Computed values

Q: What does r²SCAN+rVV10 give for the reaction P-O + CH3OH → P-OCH3 + H-O of one molecule with one P-O bond in P2O5-SiO2 glass with an atomic ratio Si:P of 8:1 (model composition Si32P4O74) (at one 1.56 Å bond picked as typical, with the attacked P bonded to 4 O, and the leaving O to 1 P and 1 Si at an angle of 144° to the bond, with the molecule beside it, before it reacts) (remark: the glass is a bond-switching model)?
A: The Bader charge on the attacked P atom is 3.78 e, the net atomic charge of the leaving O from Bader analysis is -1.60 e, the Bader charge of the oxygen from the molecule is -1.20 e and the QTAIM charge of the transferred H atom is 0.64 e.

Task: estimate the r²SCAN+rVV10 result for the reaction P-O + HCl → P-Cl + H-O of one molecule with one P-O bond in borophosphosilicate glass with three B and two P to 14 Si (modelled as Si28B6P4O75) (at one 1.56 Å bond picked as typical, with the attacked P bonded to 4 O, and the leaving O to 1 P and 1 Si at an angle of 147° to the bond, before the molecule comes) (remark: the glass is a bond-switching model).
Answer: Bader charge on the attacked P atom 3.77 e and net atomic charge of the leaving O from Bader analysis -1.61 e